Computed values

DFT-r2SCAN gives monoclinic ZnSr2Ge (space group P2_1/m) a Zn–Ge nearest-neighbor distance of 2.70 Å, a Sr–Ge nearest-neighbor distance of 3.26 Å and a Sr–Zn nearest-neighbor distance of 3.26 Å.
DFT-r2SCAN predicts that cubic Al4HfSc (space group F-43m) has a shortest Al–Al bond length of 2.64 Å, a Hf–Al nearest-neighbor distance of 3.10 Å and a Sc–Al nearest-neighbor distance of 3.10 Å.
DFT-r2SCAN predicts that Ta2Ga5 (space group P4/mbm) has a Ta–Ga nearest-neighbor distance of 2.74 Å and a shortest Ga–Ga bond length of 2.75 Å.
r2SCAN+rVV10 gives C12H13BrO2 (space group C2) a C–H nearest-neighbor distance of 1.08 Å, a C–O nearest-neighbor distance of 1.21 Å, a shortest C–C bond length of 1.39 Å and a C–Br nearest-neighbor distance of 1.91 Å.